Calculated properties

Crystal & Functional & Shortest C–Ru bond length between adsorbate and surface [Å] & Length of the longest C-C bond within the adsorbed species [Å] \\
\hline
C(CHC)CCHCHCH ring adsorbed on Ru(0001) & rev-vdW-DF2 & 2.00 & 1.49 \\